At the r²SCAN0 level, tetragonal SrSnO3 [I4/mcm] shows a theoretical band gap of 4.8 eV. Measurements on SrSnO3 (Pnma) find an optical gap of 3.88 eV (298 K, direct allowed transition, undoped, UV-visible absorption).

According to HSE06, MoPd [#51] (remark: doubtful: it includes the strain energy of another functional's geometry) has a formation energy of 0.0 eV per atom.